Simulation summary

According to MACE-MPA-0 (machine-learned potential), NbSi4Ti in No. 12 has a volume of 14.6 Å³ per atom.